Computed values

Within DFT (r2SCAN), NaSrTlSn (space group F-43m, #216) is found to have a shear modulus of 10.7 GPa and a Young's modulus of 29 GPa. Within r2SCAN+rVV10, KNb(AsO4)2 (space group C2/c, #15) is found to have a shear modulus of 23 GPa and a Young's modulus of 54 GPa. K2MgSiS4 (space group I-42m, #121) was studied in hybrid DFT (HSE06), where its calculated band gap equals 4.87 eV. Within r2SCAN+rVV10, Sb4As2Te3 (space group P-3m1, #164) is found to have a volume of 29.4 Å³ per atom. Ba2Sc2O5 (space group P4/mmm, #123) was studied in DFT (r2SCAN), where its formation energy equals -3.39 eV per atom. VO (space group Pm-3m, #221) was studied in DFT (r2SCAN), where its bulk modulus equals 244 GPa. Within r2SCAN+D4, As2I4·H2O (space group P1) is found to have a formation energy of -0.41 eV per atom. Within hybrid DFT (HSE06), Ac2GeI2 (space group R-3m) is found to have a calculated band gap of 0.87 eV.